First-principles data

PBEsol+DMFT predicts that neutral antisite niobium on the iron sublattice (NbFe) in cubic NbFe2 (Fd-3m) (24-atom cell) has a largest lasting moment of a d shell in the paramagnet of 0.817 μB and a largest instantaneous moment of a d shell of 2.004 μB. PBEsol+DMFT predicts that neutral antisite molybdenum on the sulfur sublattice (MoS) (site 6 of 7) in trigonal TiMo3S7Te (P3m1) (36-atom cell) has a largest lasting moment of a d shell in the paramagnet of 2.336 μB and a largest instantaneous moment of a d shell of 2.773 μB. PBEsol+DMFT predicts that a neutral vacant iron site (VFe) in hexagonal FeCoSi (P-62m) (27-atom cell) has a largest lasting moment of a d shell in the paramagnet of 2.048 μB and a largest instantaneous moment of a d shell of 2.408 μB. PBEsol+DMFT predicts that neutral antisite lanthanum on the iron sublattice (LaFe) (7-fold site) in hexagonal LaFe3Ge2 (P63/mmc) (36-atom cell) has a largest lasting moment of a d shell in the paramagnet of 2.491 μB and a largest instantaneous moment of a d shell of 2.717 μB. PBEsol+DMFT predicts that Hf6FeSe2 (P31m) has a largest lasting moment of a d shell in the paramagnet of 0.238 μB and a largest instantaneous moment of a d shell of 1.741 μB. PBEsol+DMFT gives gold-site cadmium (CdAu) in cubic Nb6RhAu (Pm-3) (1 in 4) a largest lasting moment of a d shell in the paramagnet of 0.131 μB and a largest instantaneous moment of a d shell of 1.749 μB. PBEsol+DMFT gives the (10-10) surface of ScRu3Sn2 (P-3m1) (7.8 Å film) a largest lasting moment of a d shell in the paramagnet of 0.263 μB, a largest instantaneous moment of a d shell of 1.497 μB and a mass enhancement of the quasiparticles of 1.235. PBEsol+DMFT gives tetragonal Mg2Rh5NiB2 (P4/mbm) a largest lasting moment of a d shell in the paramagnet of 0.730 μB and a largest instantaneous moment of a d shell of 1.171 μB. PBEsol+DMFT gives orthorhombic FeCo3Ge (Cmcm) a largest lasting moment of a d shell in the paramagnet of 2.520 μB and a largest instantaneous moment of a d shell of 2.734 μB. PBEsol+DMFT gives cobalt-site iridium (IrCo) (site 5 of 7) in trigonal Ru2Co7Cu7 (P3m1) (14.3% Ir) a largest lasting moment of a d shell in the paramagnet of 1.097 μB and a largest instantaneous moment of a d shell of 1.697 μB. PBEsol+DMFT predicts that tetragonal CoPt2 (I4/mmm) has a largest lasting moment of a d shell in the paramagnet of 1.439 μB and a largest instantaneous moment of a d shell of 1.852 μB. PBEsol+DMFT predicts that a (100)-oriented tetragonal YFe2BSi surface (I4mm) (7.4 Å film) has a largest lasting moment of a d shell in the paramagnet of 2.037 μB and a largest instantaneous moment of a d shell of 2.431 μB. PBEsol+DMFT gives hexagonal Zr6RuTe2 (P-62m) a largest lasting moment of a d shell in the paramagnet of 0.071 μB, a largest instantaneous moment of a d shell of 1.517 μB and a mass enhancement of the quasiparticles of 1.012. PBEsol+DMFT gives neutral antisite sodium on the tin sublattice (NaSn) in rhombohedral Na2MnSnBr6 (R3) (40-atom cell) a largest lasting moment of a d shell in the paramagnet of 4.824 μB and a largest instantaneous moment of a d shell of 4.844 μB. PBEsol+DMFT gives a (101)-oriented tetragonal CaLaCo4As4 surface (P4/mmm) (11.1 Å film) a largest lasting moment of a d shell in the paramagnet of 0.412 μB, a largest instantaneous moment of a d shell of 1.428 μB and a mass enhancement of the quasiparticles of 1.520. PBEsol+DMFT gives manganese-site tin (SnMn) in tetragonal MnFe2Al (I4/mmm) (1 in 8) a largest lasting moment of a d shell in the paramagnet of 2.396 μB and a largest instantaneous moment of a d shell of 2.839 μB.